DFT results

PBE0-D4//rev-vdW-DF2 gives solid C6H20N4Si (SMILES CN(C)N[Si](C)(C)NN(C)C) (P-1 phase, molecular solid, 2 formula units in each primitive cell) (remark: the same calculation in rev-vdW-DF2 missed its lab check on differences between like compounds; melting and decomposition are ignored; a very soft mode may overstate the entropy and pressure) a log10(p_vap/Pa) at -25 °C of 2.0, a log10(p_vap/Pa) at 25 °C of 4.7, a log10(p_vap/Pa) at 75 °C of 6.6 and a T_sub at a vapor pressure of 1 Torr of 249 K. r²SCAN predicts that an In atom (bonded to 6 O; 3.77 Å from the defect) at an O vacancy holding one H (charge +1; as H on metal; the missing O was bonded to 3 In and 1 Zn; nearest metals Zn at 1.8 Å, In at 2.2 Å, In at 2.3 Å, In at 2.5 Å and Zn at 3.0 Å) in amorphous InGaZnO4 (remark: not checked against measurements; a learned potential made the glass; without the cell's charged background, about 0.2 eV higher per unit of positive charge; with the core hole its sign may differ) has an initial-state ΔBE(In 1s) vs. the In mean in the defect-free film of 0.01 eV and an initial-state In 1s core-level binding energy shift relative to the same atom in the defect-free structure of 0.05 eV.